DFT results

| crystal | symmetry | case | method | result |
|---|---|---|---|---|
| NbTcO4 | Pbcn | (001) surface | DFT-r2SCAN | adsorption energy of intact H₂ (r²SCAN) -0.39 eV |
| Ba5Tl3O | P4/nmm | - | DFT-r2SCAN | total magnetic moment per atom 0.00 μ_B/atom |
| MgO | Fm3̄m | - | an optimally tuned hybrid (PBE-based) | calculated difference between the minimum direct gap and the fundamental gap with the optimally tuned hybrid functional 0.00 eV; short-range HFX fraction α_SR (tuned) 34.4 %; spread of the WF selected for tuning 0.88 Å² |
| Cs3Nb9Sb7 | Amm2 | - | r²SCAN+rVV10 | ρ_calc 6.66 g/cc; E_compound − E_competing phases 96 meV per atom; atomisation energy per atom 4.72 eV/atom; electronic DOS g(E_F) 0.41 per eV per atom |